Computed values

3C-CSi, C-N pair (C_{Si}–N_{C}), 3C polytype, charge +1, C3v symmetry, atom: the defect's C, with 3 C as neighbours; r2SCAN; on-site IFC along the stiffest principal axis (rest of the lattice fixed) 29.8 eV/Å²; on-site force constant along the intermediate principal axis (all other atoms fixed) 29.3 eV/Å²; minimum principal value of the onsite force-constant tensor Φii (all other atoms clamped) 17.7 eV/Å²